Simulation summary

With PET-MAD-S 1.6 (machine-learned potential), we obtain for orthorhombic Sn2C (Imma, #74) a volume per atom of 21.0 A^3/atom.
With HSE06@PBE, we obtain for CsCl-type TlI (Pm-3m) a calculated Eg (direct) of 2.630 eV. As measured, TlI (Cmcm) has a band gap of 2.79 eV.
Calculations on monoclinic PtWSe4 (P2/m, #10) (at p = 4 GPa) with optB88-vdW yield a density of electronic states g(E) within roughly 0.2 eV on either side of the Fermi level of 0.563 states/eV per atom.
With rev-vdW-DF2, we obtain for tetragonal Cu2ZnSnO4 (P4mm, #99) an E_f of -0.90 eV per atom.
Calculations on cubic ordered Zr0.75Ti0.25Se2 (P-43m, #215) with GGA-PBEsol yield a softest optical mode frequency at q = 0 (negative if unstable) of -41.18 cm-1.
With WC, we obtain for In2GaAlO6 (P-6m2) (+2% biaxial strain in the (0001) plane) a calculated Eg (direct) of 1.709 eV.
Calculations on orthorhombic ordered Ta0.5Nb0.5P (Pmm2, #25) (biaxial ε∥ = -2%, (001) plane) with PET-OMAD-S (machine-learned potential) yield a volume per atom of 15.2 A^3/atom.
With SevenNet-0 (machine-learned potential), we obtain for Sn6PbSi3 (Cm) a Voigt–Reuss–Hill shear modulus of 13.26 GPa, a VRH Young's modulus of 36.30 GPa, a Poisson's ratio (Hill) of 0.369, a longitudinal acoustic velocity (polycrystalline average) of 3.495 km s⁻¹, a speed of sound (shear waves, polycrystal) of 1.591 km s⁻¹ and a Debye temperature (elastic) of 168.5 K.
With HSE, we obtain for LaAlO3 (P3m1) (on the lattice of LaScO3) a calculated bandgap energy of 3.14 eV. Experiment gives unstrained LaAlO3 (amorphous) a band gap of 5.6 eV.
Calculations on rhombohedral ordered Zn0.5Cd0.5Ga0.5In1.5O4 (R3m, #160) with r²SCAN+D3(BJ) yield a Voigt–Reuss–Hill shear modulus of 56.20 GPa, a VRH Young's modulus of 150.9 GPa, a stiffness matrix element C11 of 247.8 GPa, a stiffness matrix element C12 of 129.1 GPa and a stiffness matrix element C13 of 109.0 GPa.
With PET-MAD-S 1.6+D3(BJ) (machine-learned potential), we obtain for monoclinic ordered Hf0.75Zr0.25Se2 (P2/m, #10) a volume per atom of 25.2 A^3/atom.
With GGA-PBE, we obtain for ilmenite-type LiTaO3 a harmonic average of the effective mass of holes over crystal directions of 1.783 mₑ.